DFT results

formula  symmetry  case  theory  electronic dielectric constant with a scissor shift to the HSE06 band gap  static relative permittivity ε_r with the bandgap opened to match HSE06
Cd2ZnSe2S  Cmc2_1, no. 36  -  PBEsol, with the gap widened to HSE06's  5.8  9.3
SiC  P-3m1  carriers: holes  PBEsol, with the gap widened to HSE06's  6.9  9.5
CuBe2BS4  I-42m, no. 121  carriers: electrons  PBEsol, with the gap widened to HSE06's  5.9  7.6
BiMg2GaO6  R3, no. 146  carriers: electrons  PBEsol, with the gap widened to HSE06's  4.0  11.6